First-principles data

We ran PBEsol on the band of the Si-O stretch of OH bonded to Si (mixed with the bend of OH bonded to Si; motion of the slab's own bonds; 6 modes per cell) at the reacting site before the step O-H* + Mo(NMe2)4 → O-Mo(NMe2)3* + HNMe2 on hydroxylated (101) face of α-cristobalite SiO2 with 4.9 OH nm⁻² present as single silanols (1.6 nm² supercell) and found that its mean bond distance of the stretching bonds is 1.641 angstrom.